Q: What does DFT (r2SCAN) give for vacancy-mediated Li diffusion in titanium disilicide (TiSi2) (Fddd) (on Si's site, paired with a vacancy of Si, axes a < b < c)?
A: The Bader charge of Li (at the transition state) is 0.82 e, the magnetic moment of Li (at the transition state) is 0.0 μB, the relaxation volume (at the transition state) is 5.2 Å³, the shortest Li-Si distance (at the transition state) is 2.46 Å and the shortest Li-Ti distance (at the transition state) is 2.53 Å.